Task: estimate the PW91+SOC result for ordered CdS0.5Se0.5 (R-3m) (remark: doubtful).
Answer: average DOS within approximately ±0.2 eV of the Fermi level 0.110 states/eV per atom

Task: estimate the DFT (PBEsol) result for SnGe3 (P3m1).
Answer: average DOS within approximately ±0.2 eV of the Fermi level 0.087 states/eV per atom

Task: estimate the DFT (PBE) result for Ta2NbCrN4 (P3m1) (-2.25% biaxial strain in the (11-20) plane).
Answer: average DOS within approximately ±0.2 eV of the Fermi level 0.389 states/eV per atom, spin polarization ratio near the Fermi energy -15.96 %, maximum site-projected spin moment 1.423 μB, E_strained − E_unstrained 13.54 meV atom⁻¹ and avg. in-plane stress (+ = tension) -7.056 GPa

Task: estimate the LDA+SOC result for ordered Nb0.25Ta0.75 (Cmmm) (lattice parameters set to NbW3 values).
Answer: average DOS within approximately ±0.2 eV of the Fermi level 1.340 states/eV per atom and mean carrier speed at the Fermi energy 4.710 10⁵ m/s

Task: estimate the r2SCAN meta-GGA result for TiN (P63/mmc).
Answer: average DOS within approximately ±0.2 eV of the Fermi level 0.353 states/eV per atom

Q: What does DFT (PBEsol) give for SnAs (Fm-3m) (lattice parameters set to SnSb values)?
A: The average DOS within approximately ±0.2 eV of the Fermi level is 0.445 states/eV per atom and the mean carrier speed at the Fermi energy is 11.77 10⁵ m/s.

Task: estimate the DFT (PBEsol) result for Fe4TiLaSi4 (C2/m).
Answer: average DOS within approximately ±0.2 eV of the Fermi level 0.947 states/eV per atom, spin polarization ratio near the Fermi energy -11.35 % and maximum site-projected spin moment 0.120 μB

Task: estimate the DFT (PBEsol) result for an atomically thin sheet of TaWS2Se2.
Answer: average DOS within approximately ±0.2 eV of the Fermi level 0.541 states/eV per atom

Q: What does DFT (PBE) give for Co2FeSi6 (P-3m1) (under uniaxial strain of +2% in the [0001] direction, other dimensions fixed)?
A: The average DOS within approximately ±0.2 eV of the Fermi level is 0.536 states/eV per atom.

Q: What does r²SCAN+rVV10 give for RuZrSr2O6 (I4/m) (ε_biax = -4.5% in the (001) plane, all other strains zero) (remark: doubtful: the average over energy may be far from the value at the Fermi level itself, and can even change the other way)?
A: The average DOS within approximately ±0.2 eV of the Fermi level is 0.260 states/eV per atom.

Task: estimate the rSCAN result for WZr3Si2Ge2 (Pm) (on the lattice of WTi3Si2Ge2).
Answer: average DOS within approximately ±0.2 eV of the Fermi level 0.527 states/eV per atom

Q: What does WC give for RhRu (C2/m) (under biaxial strain of +1.6% in the (100) plane)?
A: The average DOS within approximately ±0.2 eV of the Fermi level is 1.229 states/eV per atom and the mean carrier speed at the Fermi energy is 4.768 10⁵ m/s.